Computed values

Compound, Symmetry, System, Theory, Result
monoclinic Hf2SnS6, C2/m, -, r²SCAN+D3(BJ), mean electron effective mass 0.60 electron masses
tetragonal GeSi5, I-4m2, uniaxial strain ∥ [110]: -3%, r²SCAN, volume 20 Å³ per atom